Simulation summary

compound	case	theory	remark	result
isolated Ne⁰–K⁰ atom pair	lowest potential curve found, separated-atom asymptote set to zero	scalar-relativistic LDA	not checked against measurements	interatomic potential at 0.4 Å 905.2 eV; interatomic potential at 0.45 Å 684.3 eV; interatomic potential at 0.5 Å 511.5 eV; interatomic potential at 0.6 Å 284.7 eV; interatomic potential at 0.7 Å 166.1 eV; interatomic potential at 0.8 Å 102.9 eV
isolated C⁰–Tl⁰ atom pair	lowest potential curve found, separated-atom asymptote set to zero	scalar-relativistic MP2	not checked against measurements; lacks spin-orbit coupling, which matters here	interatomic potential at 0.8 Å 153.5 eV; interatomic potential at 0.9 Å 93.84 eV; interatomic potential at 1 Å 58.34 eV; interatomic potential at 1.1 Å 36.35 eV; interatomic potential at 1.2 Å 22.34 eV; interatomic potential at 1.3 Å 13.32 eV
an isolated pair of neutral Ti and As atoms	lowest electronic state found, relative to the separate atoms	scalar-relativistic MP2	not checked against measurements	interatomic potential at 0.25 Å 7870.9 eV; interatomic potential at 0.3 Å 5115.7 eV; interatomic potential at 0.35 Å 3521.9 eV; interatomic potential at 0.4 Å 2510.3 eV; interatomic potential at 0.45 Å 1751.8 eV; interatomic potential at 0.5 Å 1247.9 eV
isolated Al⁰–Rh⁰ atom pair	lowest potential curve found, separated-atom asymptote set to zero	scalar-relativistic LDA	not checked against measurements	interatomic potential at 0.5 Å 1104.0 eV; interatomic potential at 0.6 Å 625.5 eV; interatomic potential at 0.7 Å 376.9 eV; interatomic potential at 0.8 Å 235.1 eV; interatomic potential at 0.9 Å 147.6 eV; interatomic potential at 1 Å 91.34 eV
isolated Ge⁰–Tl⁰ atom pair	lowest potential curve found, separated-atom asymptote set to zero	scalar-relativistic LDA	not checked against measurements	interatomic potential at 0.35 Å 8928.9 eV; interatomic potential at 0.4 Å 6148.5 eV; interatomic potential at 0.45 Å 4346.4 eV; interatomic potential at 0.5 Å 3103.4 eV; interatomic potential at 0.6 Å 1636.5 eV; interatomic potential at 0.7 Å 929.0 eV
isolated Sn⁰–Ba⁰ atom pair	lowest potential curve found, separated-atom asymptote set to zero	scalar-relativistic MP2	not checked against measurements	interatomic potential at 1.6 Å 33.59 eV; interatomic potential at 1.8 Å 16.01 eV; interatomic potential at 2 Å 7.226 eV; interatomic potential at 2.2 Å 2.919 eV; interatomic potential at 2.4 Å 0.912 eV; interatomic potential at 2.6 Å -0.006 eV
isolated S⁰–Bi⁰ atom pair	lowest potential curve found, separated-atom asymptote set to zero	scalar-relativistic Hartree-Fock	not checked against measurements	interatomic potential at 0.3 Å 7824.2 eV; interatomic potential at 0.35 Å 5299.3 eV; interatomic potential at 0.4 Å 3699.9 eV; interatomic potential at 0.45 Å 2642.7 eV; interatomic potential at 0.5 Å 1936.1 eV; interatomic potential at 0.6 Å 1111.9 eV
isolated B⁰–I⁰ atom pair	lowest potential curve found, separated-atom asymptote set to zero	scalar-relativistic ωB97M-V	not checked against measurements	interatomic potential at 1.1 Å 39.04 eV; interatomic potential at 1.2 Å 24.53 eV; interatomic potential at 1.3 Å 14.56 eV; interatomic potential at 1.4 Å 7.819 eV; interatomic potential at 1.5 Å 3.348 eV; interatomic potential at 1.6 Å 0.437 eV